Y8GeSe3S3 (R-3m)
functional: DFT (r2SCAN)
colour CIELAB (L*): 65
colour CIELAB (a*): 4
colour CIELAB (b*): 11
colour CIELAB (C*): 11

Sr6Sn2Si (P-62m)
functional: DFT (r2SCAN)
colour CIELAB (L*): 77
colour CIELAB (a*): -5
colour CIELAB (b*): 12
colour CIELAB (C*): 13

Sr2RhPd4Sb3 (P-4m2, no. 115)
functional: DFT (r2SCAN)
colour CIELAB (L*): 77
colour CIELAB (a*): 0.00
colour CIELAB (b*): 21
colour CIELAB (C*): 21

Zr4Rh (Cc, no. 9)
functional: DFT (r2SCAN)
colour CIELAB (L*): 82
colour CIELAB (a*): 0.00
colour CIELAB (b*): 5
colour CIELAB (C*): 5

Ti5Ta5Ge6 (Amm2, no. 38)
functional: DFT (r2SCAN)
colour CIELAB (L*): 77
colour CIELAB (a*): 0.00
colour CIELAB (b*): 3
colour CIELAB (C*): 3

SrRh2Zn2B (P4/mmm)
functional: DFT (r2SCAN)
colour CIELAB (L*): 71
colour CIELAB (a*): 3
colour CIELAB (b*): -1
colour CIELAB (C*): 3

Ca3AgAu2 (P4/mmm, no. 123)
functional: DFT (r2SCAN)
colour CIELAB (L*): 77
colour CIELAB (a*): -2
colour CIELAB (b*): 4
colour CIELAB (C*): 5

MgPd3Sn3 (R-3, no. 148)
functional: DFT (r2SCAN)
colour CIELAB (L*): 79
colour CIELAB (a*): -2
colour CIELAB (b*): -5
colour CIELAB (C*): 5

La3Ni2Ag2Si4 (Immm)
functional: DFT (r2SCAN)
colour CIELAB (L*): 71
colour CIELAB (a*): -2
colour CIELAB (b*): 3
colour CIELAB (C*): 3

Y3Pd2Ag (P4/mmm, no. 123)
functional: DFT (r2SCAN)
colour CIELAB (L*): 74
colour CIELAB (a*): 7
colour CIELAB (b*): 17
colour CIELAB (C*): 19

Co3Ir (Pmm2)
functional: DFT (r2SCAN)
colour CIELAB (L*): 85
colour CIELAB (a*): 0.00
colour CIELAB (b*): -1
colour CIELAB (C*): 1

AgNb2Se2S4 (C2/m, no. 12)
functional: r2SCAN+rVV10
colour CIELAB (L*): 67
colour CIELAB (a*): 1
colour CIELAB (b*): 1
colour CIELAB (C*): 1

PdCu6Ga (P-6m2, no. 187)
functional: DFT (r2SCAN)
colour CIELAB (L*): 87
colour CIELAB (a*): -1
colour CIELAB (b*): 7
colour CIELAB (C*): 7

Mg7Ag3 (C2/m, no. 12)
functional: DFT (r2SCAN)
colour CIELAB (L*): 92
colour CIELAB (a*): 1
colour CIELAB (b*): -1
colour CIELAB (C*): 2

Sr2Pt3Al4Ge (P-4m2, no. 115)
functional: DFT (r2SCAN)
colour CIELAB (L*): 86
colour CIELAB (a*): -4
colour CIELAB (b*): 9
colour CIELAB (C*): 10

Ru2AuGa3 (P4/mmm)
functional: DFT (r2SCAN)
colour CIELAB (L*): 74
colour CIELAB (a*): 1
colour CIELAB (b*): 2
colour CIELAB (C*): 3

Sm2Mo2C3 (C2/m, no. 12)
functional: DFT (r2SCAN)
colour CIELAB (L*): 71
colour CIELAB (a*): -1
colour CIELAB (b*): 1
colour CIELAB (C*): 2

Sc4Ru3Al (P4/mmm)
functional: DFT (r2SCAN)
colour CIELAB (L*): 74
colour CIELAB (a*): 1
colour CIELAB (b*): 4
colour CIELAB (C*): 4

YPd4Au3 (Pmma, no. 51)
functional: DFT (r2SCAN)
colour CIELAB (L*): 78
colour CIELAB (a*): 1
colour CIELAB (b*): 4
colour CIELAB (C*): 4

AgSbTeSe (Cm, no. 8)
functional: r2SCAN+rVV10
colour CIELAB (L*): 80
colour CIELAB (a*): 1
colour CIELAB (b*): 7
colour CIELAB (C*): 7

Y3PdPt2Sn3 (P-62m)
functional: DFT (r2SCAN)
colour CIELAB (L*): 76
colour CIELAB (a*): 7
colour CIELAB (b*): 7
colour CIELAB (C*): 10

ScHf2Sn (Cmcm)
functional: DFT (r2SCAN)
colour CIELAB (L*): 78
colour CIELAB (a*): 0.00
colour CIELAB (b*): 6
colour CIELAB (C*): 6

LaPd3B (P4mm)
functional: DFT (r2SCAN)
colour CIELAB (L*): 76
colour CIELAB (a*): 5
colour CIELAB (b*): 2
colour CIELAB (C*): 5

ordered Hf0.5Zr1.5Bi (Cmmm, no. 65)
functional: DFT (r2SCAN)
colour CIELAB (L*): 77
colour CIELAB (a*): 1
colour CIELAB (b*): 5
colour CIELAB (C*): 5

Sc3WC3 (Cmcm)
functional: DFT (r2SCAN)
colour CIELAB (L*): 69
colour CIELAB (a*): 3
colour CIELAB (b*): 6
colour CIELAB (C*): 6

Ca2Pt3GaSi4 (P-4m2, no. 115)
functional: DFT (r2SCAN)
colour CIELAB (L*): 75
colour CIELAB (a*): 10
colour CIELAB (b*): 3
colour CIELAB (C*): 10

NdPdTl (P-62m, no. 189)
functional: DFT (r2SCAN)
colour CIELAB (L*): 77
colour CIELAB (a*): 5
colour CIELAB (b*): 1
colour CIELAB (C*): 5

La2P3 (R-3m, no. 166)
functional: DFT (r2SCAN)
colour CIELAB (L*): 74
colour CIELAB (a*): 4
colour CIELAB (b*): 5
colour CIELAB (C*): 6

MgNiP (P4/nmm, no. 129)
functional: DFT (r2SCAN)
colour CIELAB (L*): 64
colour CIELAB (a*): -10
colour CIELAB (b*): -6
colour CIELAB (C*): 12

BaScCo4P4 (P4/mmm, no. 123)
functional: DFT (r2SCAN)
colour CIELAB (L*): 70
colour CIELAB (a*): -1
colour CIELAB (b*): 2
colour CIELAB (C*): 2

RuRh4Ga5 (P4/mmm, no. 123)
functional: DFT (r2SCAN)
colour CIELAB (L*): 74
colour CIELAB (a*): -1
colour CIELAB (b*): 1
colour CIELAB (C*): 1

La2SbS (P-3m1)
functional: r2SCAN+rVV10
colour CIELAB (L*): 62
colour CIELAB (a*): -2
colour CIELAB (b*): -3
colour CIELAB (C*): 3